Computed values

ZnAl (102) surface in #129 by the study of adsorption in HSE06+D4 (starting from r²SCAN's structures) => adsorption energy of Cl by HSE06+D4 -1.28 eV